Simulation summary

Formula & Symmetry & System & Theory & Theoretical band gap [eV] \\
\hline
MgNi4Pt4 & I4/mmm & - & PBEsol & 0.00 \\
Cu2MgY & Fm-3m & (110) surface, 7.0 Å thick film & HSE06 & 0.00 \\